DFT results

Formula, Symmetry, Case, Theory, Remark, Result
Mg3Cd, Fm-3m, on the lattice of Mg3Nd, PBEsol, -, density of states within about 0.2 eV of the Fermi level 0.428 states/eV per atom; mean Fermi velocity 12.59 10⁵ m/s
Sr3InO, Pm-3m, "+2% biaxial strain in the (001) plane, other dimensions held", BEEF-vdW, -, "density of states within about 0.2 eV of the Fermi level 0.878 states/eV per atom; energy relative to the unstrained cell 4.696 meV/atom; mean in-plane stress, positive in tension 1.346 GPa"
manganese (Mn), No. 166, (0001)-plane biaxial strain: +2%, PBEsol, -, "density of states within about 0.2 eV of the Fermi level 1.472 states/eV per atom; mean Fermi velocity 2.776 10⁵ m/s; energy relative to the unstrained cell 15.16 meV/atom; mean in-plane stress, positive in tension 11.27 GPa"
ScPtPdIn, No. 216, (111)-plane biaxial strain: -2.4%, LDA, -, density of states within about 0.2 eV of the Fermi level 0.473 states/eV per atom; mean Fermi velocity 6.587 10⁵ m/s
ScCoC₂, No. 129, -, r²SCAN, -, density of states within about 0.2 eV of the Fermi level 0.136 states/eV per atom
TiNiSi4, P4/mmm, -1.6% biaxial strain in the (100) plane, LDA, -, density of states within about 0.2 eV of the Fermi level 0.362 states/eV per atom
LaScS₂, No. 166, lattice parameters set to LaYS₂ values, HISS, -, density of states within about 0.2 eV of the Fermi level 0.392 states/eV per atom; mean Fermi velocity 6.047 10⁵ m/s
TaMoN₂, No. 51, -, r²SCAN, -, density of states within about 0.2 eV of the Fermi level 0.430 states/eV per atom
TaHfWMo, P4mm, on the lattice of TaNbWMo, r²SCAN, -, "density of states within about 0.2 eV of the Fermi level 1.085 states/eV per atom; mean Fermi velocity 5.238 10⁵ m/s; Drude plasma energy (mean over directions) 7.867 eV; Drude plasma energy (in the basal plane) 7.901 eV; Drude plasma energy (along c) 7.799 eV; resistivity times mean free path, ρλ (mean over directions) 5.183 10⁻¹⁶ Ω m²"
Y₂Pd₂PBiO₂, No. 99, -, mBEEF, -, density of states within about 0.2 eV of the Fermi level 0.704 states/eV per atom
Pd₃GeSi₂, No. 123, -, r²SCAN, -, "density of states within about 0.2 eV of the Fermi level 0.367 states/eV per atom; Drude plasma energy (mean over directions) 6.229 eV; Drude plasma energy (in the basal plane) 6.530 eV; Drude plasma energy (along c) 5.577 eV; resistivity times mean free path, ρλ (mean over directions) 10.33 10⁻¹⁶ Ω m²; resistivity times mean free path, ρλ (in the basal plane) 9.501 10⁻¹⁶ Ω m²"
SrCd2Sn2, I4/mmm, -, LDA, -, density of states within about 0.2 eV of the Fermi level 0.411 states/eV per atom
Zn₂C, No. 164, -, r2SCAN-L, -, density of states within about 0.2 eV of the Fermi level 0.307 states/eV per atom; mean Fermi velocity 7.633 10⁵ m/s
NbAuPd, No. 67, -, PBEsol, doubtful: it relaxed to a cell whose proportions differ from the given one's by over 8%, density of states within about 0.2 eV of the Fermi level 0.657 states/eV per atom; shear modulus (Hill average) 46.55 GPa; Young's modulus (Hill average) 129.4 GPa; Poisson's ratio (Hill average) 0.390; longitudinal speed of sound in a polycrystal 4.366 km/s; transverse speed of sound in a polycrystal 1.857 km/s
Ga₄BSb₅, No. 160, lattice parameters set to Al₄BSb₅ values, HSE06, -, density of states within about 0.2 eV of the Fermi level 0.024 states/eV per atom
FeIrSi₂, No. 123, -, LDA, -, density of states within about 0.2 eV of the Fermi level 0.418 states/eV per atom; mean Fermi velocity 5.410 10⁵ m/s
CrCu₅, No. 65, -, PBEsol, not the ground state, density of states within about 0.2 eV of the Fermi level 0.501 states/eV per atom; spin polarisation near the Fermi level 5.59 %; largest spin moment on one atom 3.093 μB
YTiHfIr₂, No. 119, lattice parameters set to YTiNbIr₂ values, HSE12, -, density of states within about 0.2 eV of the Fermi level 0.568 states/eV per atom
HfNbMo₆, No. 123, -, OFR2, -, density of states within about 0.2 eV of the Fermi level 0.613 states/eV per atom
HfCu₂, No. 139, -, LDA+SOC, -, density of states within about 0.2 eV of the Fermi level 0.483 states/eV per atom; mean Fermi velocity 2.812 10⁵ m/s
ordered Ba₀.₅Sr₀.₅TaO₃, No. 123, +1.2% [001]/[110] shear strain, vdW-DF-cx, -, density of states within about 0.2 eV of the Fermi level 0.238 states/eV per atom; energy relative to the unstrained cell 0.402 meV/atom; shear stress 0.834 GPa
Y₃AlN, No. 221, -, PBEsol, -, density of states within about 0.2 eV of the Fermi level 0.385 states/eV per atom; shear modulus (Hill average) 71.39 GPa; Young's modulus (Hill average) 171.3 GPa; elastic constant C11 199.6 GPa; elastic constant C12 42.75 GPa; elastic constant C44 67.05 GPa
Ru6GeSi2, P-62m, -, HISS, -, density of states within about 0.2 eV of the Fermi level 0.190 states/eV per atom
BaZnSnSi₂, No. 119, -, vdW-DF3-opt1, -, density of states within about 0.2 eV of the Fermi level 0.402 states/eV per atom